Computed values

Compound & Functional & Static dielectric constant \\
\hline
tetragonal Y$_2$Ge$_2$O$_7$ & PBEsol & 11.6 \\